Calculations on PbZnO2 (Pnma) with Boltzmann equation in r2SCAN+rVV10 yield a mode-averaged phonon linewidth normalized by frequency at room temperature with the r2SCAN meta-GGA of 3.5 %.
Calculations on ordered Hg0.375Zn0.625Se (Pm) with HSE06 hybrid DFT yield a calculated band gap of 1.2 eV.